Simulation summary

Task: estimate the HSE06 hybrid DFT result for the Co(Ti) defect in anatase (TiO2) (charge 0, spin 1/2, about C2v symmetry, nucleus: Ti with 6 O at 1.94 to 1.96 Å, 3.74 Å from the atom with the most spin, mean of 2 alike) (remark: not checked against measurements; a lower, rearranged state exists).
Answer: ⁴⁷Ti quadrupolar coupling constant 10.4 MHz and η_Q 0.16